Computed values

formula; symmetry; system; functional; result; observed
D022 TiAl3; -; -; N12-SX; theoretical band gap 0.00 eV; TiAl3 (phase not stated): band gap = 0 eV (metallic, no gap)
Sc4S4TeSe; No. 12; -; PBEsol; lowest optical phonon at the zone centre (negative if imaginary) 21.71 cm⁻¹; -
HgZn3SeTe3; No. 160; at a pressure of 1 GPa; HSE06; theoretical band gap 0.75 eV; -
NaLi2BiBr6; No. 148; ε_biax = +1.5% in the (0001) plane; HSE06; theoretical smallest direct gap 4.285 eV; -
CaMgLuWO6; No. 8; in the CaMgScWO6 lattice; r2SCAN+D3(BJ); theoretical band gap 0.00 eV; -
Ca5B3O9F; Cm; at 4 GPa; LDA; theoretical smallest direct gap 4.296 eV; -
Al6As5Sb; No. 156; ε_biax = -3% in the (0001) plane; PBE0-1/3; theoretical band gap 1.75 eV; -
LaIr2B2N; No. 139; -; r2SCAN; "density of states within about 0.2 eV of the Fermi level 0.164 states/eV per atom; Drude plasma energy (mean over directions) 3.644 eV; Drude plasma energy (in the basal plane) 3.547 eV; Drude plasma energy (along c) 3.832 eV; resistivity times mean free path, ρλ (mean over directions) 25.60 10⁻¹⁶ Ω m²; resistivity times mean free path, ρλ (in the basal plane) 26.64 10⁻¹⁶ Ω m²"; -